Computed values

HfZr2S6 (hafnium zirconium sulfide) (P-31m) by HSE06+D3 => unit-cell parameter a 6.315 Å, lattice parameter c 6.012 Å, density ρ 4.424 g cm⁻³, average distance from each atom to its closest neighbor 2.538 Å, average spacing between neighboring layers 6.012 Å